Calculated properties

[GGA-PBE] SnSSe, 2D slab, both in-plane lattice constants changed by -0.8% (remark: without LO-TO splitting): top zone-centre optical mode = 316 cm^-1